{"compound": "Bi2Sn3As6", "space_group": "R3m", "method": "r²SCAN+SOC", "E_f [eV per atom]": 0.02}
{"compound": "oxygen (O)", "space_group": "Cmcm", "method": "PET-OMat-S+D3(BJ) (machine-learned potential)", "cell volume per atom [Å³ per atom]": 13.1}
{"compound": "B1 magnesium sulfide", "method": "DD-RSH-CAM", "calculated band gap [eV]": 4.19}
{"compound": "K₃Rb₃OSe₂", "space_group": "Fmm2", "method": "r²SCAN", "cell volume per atom [Å³ per atom]": 31.3}
{"compound": "Pt₈La₂SrBa", "space_group": "Immm", "method": "WC", "calculated band gap [eV]": 0.00}
{"compound": "Zn₃Cd₂S₂Te₃", "space_group": "R3m", "system": "under 1 GPa pressure", "method": "Stillinger-Weber (force field)", "lowest zone-center optical phonon frequency (negative if imaginary) [cm⁻¹]": 36.30}
{"compound": "Mg₂CaAs₂O₈", "space_group": "P3̄", "method": "AM05", "cell volume per atom [Å³ per atom]": 14.9}
{"compound": "aluminum nitride (AlN)", "space_group": "F4̄3m", "system": "uniaxial [001] strain of +4.5%, laterally clamped", "method": "r²SCAN", "mean nearest-neighbour distance [Å]": 1.920, "minimum first-shell distance around Al [Å]": 1.920, "largest Al–ligand distance in the first coordination shell [Å]": 1.920}
{"compound": "W₃Nb", "space_group": "Immm", "system": "under 4 GPa pressure", "method": "r²SCAN+SOC", "density of states N(E) averaged over approximately E_F ± 0.2 eV [states/eV per atom]": 0.363, "mean Fermi speed [10⁵ m/s]": 7.680}
{"compound": "Au₄Nb", "space_group": "I4/m", "system": "uniaxial [001] strain of -2.4%, laterally clamped", "method": "SCAN", "density of states N(E) averaged over approximately E_F ± 0.2 eV [states/eV per atom]": 0.850}
{"compound": "ThCr2Si2-type Co₂ScSi₂", "method": "HSE06", "density of states N(E) averaged over approximately E_F ± 0.2 eV [states/eV per atom]": 0.250}
{"compound": "AlGa₂N₃", "space_group": "I4̄m2", "system": "[110] axis strained uniaxially by +1.6%", "method": "r²SCAN", "average Poisson strain [%]": -0.540}